As-site vacancy near the interface of Al2O3 atop As-terminated GaAs(001), 6.5 Å into the GaAs from interface 1, the upper As-terminated (001) face of GaAs against Al2O3, at a site bonded to 4 Ga / HISS (remark: one site in one model; one charge is only metastable; the same calculation in HSE06 missed its lab check) / +2/+1 trap level above the GaAs valence band edge -0.12 eV
O-vacancy defect near the interface between HfO2 and GaAs(110), 0.0 Å into the GaAs from interface 1, the upper (110) face of GaAs against HfO2, site bonded to 1 Ga + 1 Hf / DFT-HSE06 (remark: one site in one model; this method missed its lab check) / 0/-2 trap level above the GaAs valence band edge 1.24 eV / E_c − E(0/-2), GaAs 0.01 eV / (0/-2) charge transition level above the VBM of amorphous HfO2 4.73 eV / trap level (0/-2) below E_C of a-HfO2 0.82 eV